DFT results

compound & symmetry & case & theory & remark & result \\
\hline
B1 PuTe(1 1 0) & - & film 6.5 angstroms in thickness & PBEsol+SOC & - & workfunction 3.05 eV \\
Zr4NiPd3Bi4 & Fmm2, orthorhombic & - & r2SCAN+D3(BJ) & - & heat of formation -0.46 eV per atom \\
AgPb2ClBr4 & C2/m & (100) surface, 5.9 Å film & HSE06 & - & IP 6.48 eV \\
BeAg2SnTeS3 & P1 & - & PET-OMat-S (machine-learned potential) & - & polycrystalline shear wave velocity 1.965 km/s; Debye temperature from elastic constants 228.4 K \\
BaTiF6(11-20) & R-3m, rhombohedral & film 11.1 angstroms in thickness & vdW-DF-cx & doubtful: it includes the strain energy of another functional's geometry & surface energy 0.39 J/m^2 \\
YAu2Ga2 & Cmme, orthorhombic & - & r²SCAN & - & electronic DOS in a window of about ±0.4 eV centered on the Fermi energy 0.397 states/eV per atom \\
KCl2 & C2/m & (010) surface, 8.6 Å film & TPSS & - & conduction band minimum below the vacuum level 3.55 eV \\
ScZr4N4 & I4/m, tetragonal & indium substitutional on scandium, site fraction 1/4 & r²SCAN & - & substitution energy E_sub 4.05 eV \\
NaFeGe2O6 pyroxene & - & neutral iron vacancy, 40-atom supercell & HSE06 & not the ground state; doubtful & theoretical largest gap near EF 1.007 eV \\
FePd5Sb & P4/mmm, tetragonal & - & PBEsol & - & electronic DOS in a window of about ±0.4 eV centered on the Fermi energy 0.534 states/eV per atom; maximum local spin moment 3.425 μB \\
ZrCoBi & F-43m & - & vdW-DF3-opt2 & - & theoretical E_gap 1.00 eV \\
CaCu2O3 & Pmmn, orthorhombic & lithium substitutional on calcium, site fraction 1/8 & HSE06 & doubtful: the cells may differ in a second way, such as a distortion that only some of them made, so their differences needn't come from the stated change & electronic DOS in a window of about ±0.4 eV centered on the Fermi energy 0.160 states/eV per atom \\
Mg14NbCu & P-6m2, hexagonal & - & HSE06 & - & electronic DOS in a window of about ±0.4 eV centered on the Fermi energy 0.381 states/eV per atom \\
Fr2CrSe2 & Ibam, orthorhombic & - & PBEsol & - & lattice parameter a 7.452 Å; lattice constant b 14.57 Å; unit-cell edge length c 6.698 Å \\
Fr2PdBr6 & Fm-3m, cubic & - & r²SCAN & - & lattice parameter a 10.94 Å \\
AgBC4N4 & P-43m, cubic & scandium substitutional on silver, site fraction 1/4 & LDA & - & net spin magnetisation per cell 2 μB; maximum local spin moment 0.767 μB \\
In2GaTeSe2 & - & 2D sheet & LDA & doubtful & IP 5.62 eV \\
Ag2Cu7 & P-31m & - & PBEsol & - & theoretical E_gap 0.00 eV \\
Sc4FeGa3 & P4/mmm & (110) surface, 9.1 Å film & PBEsol & - & surface energy 1.55 J/m^2 \\
Ta3Mo & P21/m & (010) surface, 4.6 Å film & HSE06 & - & workfunction 4.66 eV \\
NbIrCo4 & F-43m & neutral Co vacancy, 24-atom cell, from the pure elements & r²SCAN & - & formation energy 1.34 eV \\
Mg2CdHgSe4 & Cm & - & OFR2 & - & electron band mass 0.13 m_e \\
La3Pd(1 0 0) & Pnma, orthorhombic & film 7.2 angstroms in thickness & HISS & - & workfunction 2.83 eV \\
GdNiPd3In & R3m, rhombohedral & - & PBEsol & - & electronic DOS in a window of about ±0.4 eV centered on the Fermi energy 0.619 states/eV per atom; spin polarisation near the Fermi level -3.35 %; maximum local spin moment 6.971 μB \\
WVO4 & I41md, tetragonal & - & HSE06 & - & theoretical E_gap 0.00 eV \\
YRu4Sn6(0 0 1) & I-42m, tetragonal & film 14.7 angstroms in thickness & r2SCAN+SOC & doubtful: it includes the strain energy of another functional's geometry & surface energy 1.53 J/m^2 \\
Cd4Hg3Te7 & R3m, rhombohedral & - & GAM & - & theoretical HOMO-LUMO energy gap ΔEHL 0.019 eV \\
Sn7Si9 & Pmm2, orthorhombic & bismuth substitutional on tin (site 6 of 7), site fraction 1/14 & PBEsol & - & substitution energy E_sub 0.89 eV \\
PoI4 & P-1, triclinic & sulfur substitutional on iodine (2-fold site), site fraction 1/24 & HSE06+D3(BJ) & doubtful & theoretical largest gap near EF 1.345 eV \\
BaMnP2S8 & P-3, trigonal & - & PBEsol & - & volume per atom 20.3 A^3/atom \\
CaLaPTe(11-20) & R3m, rhombohedral & film 19.5 angstroms in thickness & HSE12 & - & theoretical E_gap 1.49 eV \\
MgMn2Cl6 & C2/m, monoclinic & neutral chlorine vacancy (next to 2 Mg and 1 Mn), 36-atom supercell & r2SCAN+rVV10 & not the ground state & maximum local spin moment 4.561 μB \\